Task: estimate the PBEsol+DMFT result for TiAl$_{7}$ in Fm-3m.
Answer: largest long-lived d-shell local moment in the paramagnetic state 0.253 μB, max. d-shell μ$_{inst}$ 1.706 μB and QP mass enhancement 1.097

Task: estimate the PBEsol+DMFT result for MoCu3Co2 in P-6m2.
Answer: largest long-lived d-shell local moment in the paramagnetic state 1.072 μB, max. d-shell μ$_{inst}$ 1.741 μB and QP mass enhancement 2.759

Q: What does PBEsol+DMFT give for Zr$_{4}$NiGaN$_{2}$ in P-6m2?
A: The largest long-lived d-shell local moment in the paramagnetic state is 0.068 μB, the max. d-shell μ$_{inst}$ is 1.032 μB and the QP mass enhancement is 1.050.

Task: estimate the PBEsol+DMFT result for Mo$_{3}$VS$_{3}$Se$_{5}$ in P3m1.
Answer: largest long-lived d-shell local moment in the paramagnetic state 0.555 μB, max. d-shell μ$_{inst}$ 1.840 μB and QP mass enhancement 1.434

Q: What does PBEsol+DMFT give for NiPtSn$_{8}$ in C222?
A: The largest long-lived d-shell local moment in the paramagnetic state is 0.042 μB, the max. d-shell μ$_{inst}$ is 0.967 μB and the QP mass enhancement is 1.040.

Q: What does PBEsol+DMFT give for CrTi2SiC4 in P3m1?
A: The largest long-lived d-shell local moment in the paramagnetic state is 1.605 μB and the max. d-shell μ$_{inst}$ is 2.344 μB.

Task: estimate the PBEsol+DMFT result for Mo$_{3}$VS$_{8}$ in Pmm2.
Answer: largest long-lived d-shell local moment in the paramagnetic state 0.261 μB, max. d-shell μ$_{inst}$ 1.788 μB and QP mass enhancement 1.200

Task: estimate the PBEsol+DMFT result for Mn$_{6}$Te$_{5}$S in R3.
Answer: largest long-lived d-shell local moment in the paramagnetic state 4.776 μB and max. d-shell μ$_{inst}$ 4.799 μB